Calculated properties

As4 Ir1 Ni3 Y2 in P-4m2, tetragonal by DFT (r2SCAN) -> elastic constant (C11) 190 GPa, elastic constant (C12) 106 GPa, elastic constant (C13) 118 GPa, elastic constant (C33) 215 GPa, elastic constant (C44) 48.8 GPa, elastic constant (C66) 18.3 GPa
Al2 Ir2 La1 in P4/nmm, tetragonal by DFT (r2SCAN) -> elastic constant (C11) 214 GPa, elastic constant (C12) 94.5 GPa, elastic constant (C13) 108 GPa, elastic constant (C33) 201 GPa, elastic constant (C44) 39.7 GPa, elastic constant (C66) 44.8 GPa
Au2 In1 Sr2 in C2/c, monoclinic by DFT (r2SCAN) -> elastic constant (C44) 18.7 GPa, elastic constant (C55) 22.6 GPa, elastic constant (C66) 16.8 GPa, elastic constant (C15) -7.0 GPa, elastic constant (C25) -0.1 GPa, elastic constant (C35) -1.4 GPa
Cr8 O21 in P-1, triclinic by r2SCAN+U -> elastic constant (C45) 1.3 GPa, elastic constant (C46) -0.2 GPa, elastic constant (C56) -0.8 GPa
La2 Ni3 Ru1 Sb4 in P-4m2, tetragonal by DFT (r2SCAN) -> elastic constant (C11) 152 GPa, elastic constant (C12) 82.4 GPa, elastic constant (C13) 85.1 GPa, elastic constant (C33) 162 GPa, elastic constant (C44) 49.2 GPa, elastic constant (C66) 50.1 GPa
Ag5 Pt1 in Cm, monoclinic by DFT (r2SCAN) -> elastic constant (C44) 33.0 GPa, elastic constant (C55) 43.8 GPa, elastic constant (C66) 29.3 GPa, elastic constant (C15) -13.8 GPa, elastic constant (C25) 9.4 GPa, elastic constant (C35) 6.8 GPa
B2 Ba2 O6 Sr1 in R-3m, rhombohedral by DFT (r2SCAN) -> elastic constant (C11) 167 GPa, elastic constant (C12) 88.4 GPa, elastic constant (C13) 52.5 GPa, elastic constant (C33) 84.5 GPa, elastic constant (C44) 24.7 GPa, elastic constant (C14) 1.0 GPa
Al2 Nb2 Zr1 in P4/mbm, tetragonal by DFT (r2SCAN) -> elastic constant (C11) 278 GPa, elastic constant (C12) 60.8 GPa, elastic constant (C13) 99.3 GPa, elastic constant (C33) 229 GPa, elastic constant (C44) 109 GPa, elastic constant (C66) 101 GPa
Co1 Ga2 La2 in P-1, triclinic by DFT (r2SCAN) -> elastic constant (C45) -2.9 GPa, elastic constant (C46) -4.1 GPa, elastic constant (C56) -1.2 GPa
Ca1 Se2 Sr1 in P4/mmm, tetragonal by r2SCAN+rVV10 -> elastic constant (C11) 91.8 GPa, elastic constant (C12) 40.8 GPa, elastic constant (C13) 16.6 GPa, elastic constant (C33) 117 GPa, elastic constant (C44) 25.5 GPa, elastic constant (C66) 49.6 GPa
As1 Se4 Y1 in P-1, triclinic by r2SCAN+rVV10 -> elastic constant (C45) 0.0 GPa, elastic constant (C46) -2.4 GPa, elastic constant (C56) 3.2 GPa
Hf1 S4 Ti1 in C2/m, monoclinic by r2SCAN+rVV10 -> elastic constant (C11) 43.3 GPa, elastic constant (C12) 11.1 GPa, elastic constant (C13) 32.4 GPa, elastic constant (C22) 154 GPa, elastic constant (C23) 28.0 GPa, elastic constant (C33) 104 GPa